[r²SCAN] Pd3 Sr1 Zn9 (C2/m, no. 12): field gradient Vzz (Sr) = 4.28 ×10²¹ V/m², field gradient's asymmetry (Sr) = 0.52, quadrupole coupling size (Sr) = 31.6 MHz, highest NQR line (Sr) = 5.15 MHz